Computed values

orthorhombic strontium tin antimonide Sr₂SnSb₂ in No. 36 by PBEsol -> bulk elastic modulus 34 GPa
tetragonal FeSiAl in No. 107 by LDA -> volume per atom 11.7 Å^3/atom
CsMgBiBr6 in P-31c by r2SCAN -> volume per atom 40.6 Å^3/atom
triclinic C₆H₂B₂Cl₂Se₄ in No. 2, 2 GPa by HSE06+D3 -> a 3.925 Å, lattice constant b 7.059 Å, lattice parameter c 10.04 Å, crystal density 2.954 g/cm³, mean NN distance 1.521 Å
tetragonal Mg₃BN₃ (magnesium boron nitride) in No. 123 by evGW@r2SCAN -> calculated band gap 2.06 eV
triclinic intermetallic WMo₂ in No. 2, 5 GPa by r2SCAN -> density of states within about 0.2 eV of the Fermi energy 0.508 states/eV per atom
tetragonal CuIn₃As₂S₂ in No. 115 by PET-MAD-S 1.6 (machine-learned potential) (remark: without LO-TO splitting) -> ω_max(Γ) 305 cm^-1
cubic intermetallic FeIn₄ in No. 229 by r2SCAN -> net spin moment 0.42 μ_B/atom
trigonal VSn₃S₄Te₄ in No. 156 by TPSS -> net spin moment 0.10 μ_B/atom
orthorhombic intermetallic Mn₄GaZn in No. 65 by SevenNet-l3i5 (machine-learned potential) (remark: without LO-TO splitting) -> ω_max(Γ) 281 cm^-1
tetragonal magnesium sodium tin sulfide MgNa₂SnS₄ in No. 82 by HSE06 (remark: doubtful: it relaxed to a cell whose proportions differ from the given one's by over 8%) -> elastic constant C13 29.07 GPa, elastic constant C33 27.06 GPa, elastic constant C44 18.59 GPa, Hill-averaged Poisson ratio 0.347, longitudinal wave speed cL in a polycrystal 4.184 km/s, vt (polycrystal) 2.025 km/s
hexagonal intermetallic Pd₃Co in No. 194 by PBEsol+DMFT -> maximum long-time d-shell magnetic moment in the paramagnetic phase 1.873 μB, highest instantaneous on-site magnetic moment of the d electrons 2.014 μB